Computed values

We ran harmonic transition-state theory on rev-vdW-DF2 on the loss of one O atom from adsorbed MoOI$_{2}$ to the Mo(321) surface, leaving MoI$_{2}$* and O* (remark: this method missed its lab check on barriers; the barrier may be far too high, as the path may not begin at the reactant's lowest pose) and found that its log10 of the reverse rate coefficient in s⁻¹ per surface site at 300 °C, for unit coverages of the reacting species is 5.4.
When the reaction Ru(PF2)2(PF3)* → Ru(PF2)(PF3)* + PF2* on Ru(0001) is calculated with harmonic transition-state theory on r²SCAN+rVV10//rev-vdW-DF2 (remark: the same calculation in rev-vdW-DF2 missed its lab check on barriers), the log10 of the reverse rate coefficient in s⁻¹ per surface site at 300 °C, for unit coverages of the reacting species is 6.2.